Computed values

| crystal | symmetry | functional | interband ε2 (3 eV) | interband ε2 (5 eV) |
|---|---|---|---|---|
| HfWCr | Imma | r2SCAN meta-GGA | 18 | 11 |